Within optPBE-vdW, Sc$_{3}$Ru$_{2}$Al [P4/mmm, no. 123] is found to have a DOS within ~0.2 eV of E$_{F}$ of 0.523 states/eV per atom.

Ti$_{3}$C [Cmcm, no. 63] was studied in DFT (PBEsol), where its DOS within ~0.2 eV of E$_{F}$ equals 0.907 states/eV per atom.

SnSeTe [P$\bar{3}$m1, no. 164] was studied in optB88-vdW, where its DOS within ~0.2 eV of E$_{F}$ equals 0.616 states/eV per atom.

TaRu$_{3}$Ge$_{2}$ [P4/mmm, no. 123] (+1.6% [001] uniaxial strain) was studied in DFT (PBEsol), where its DOS within ~0.2 eV of E$_{F}$ equals 0.605 states/eV per atom and its stress along the uniaxial loading direction (positive for tension) equals 3.787 GPa.

Within rev-vdW-DF2, orthorhombic nickel germanide [Pnma, no. 62] (+3% [010] uniaxial strain) is found to have a DOS within ~0.2 eV of E$_{F}$ of 0.325 states/eV per atom and a stress along the uniaxial loading direction (positive for tension) of 2.457 GPa.

Within DFT (PBEsol), RaCu$_{2}$Cl$_{6}$ [Immm, no. 71] (cell parameters taken from RaAg$_{2}$Cl$_{6}$) is found to have a DOS within ~0.2 eV of E$_{F}$ of 0.553 states/eV per atom.

Sr$_{2}$NbO$_{4}$ [I4/mmm, no. 139] was studied in r2SCAN meta-GGA, where its DOS within ~0.2 eV of E$_{F}$ equals 0.418 states/eV per atom.

Within SG4, ordered Ba$_{0.5}$Ca$_{0.5}$IrGe$_{3}$ [Amm2, no. 38] (pressurized to 6 GPa) is found to have a DOS within ~0.2 eV of E$_{F}$ of 0.352 states/eV per atom.